Simulation summary

formula  space group  system  method  remark  transition level above the valence band top at +2% biaxial strain in the (001) plane (+1/0) [eV]
alpha-quartz SiO₂  P3₂21  substitutional C impurity at the O site paired with a K interstitial defect (C_O–Kᵢ), most stable configuration of each charge state  DFT-HSE06  the supercell may bias an open shell's anisotropy; depends on the cell's size; it may have changed its form; not checked against measurements  3.595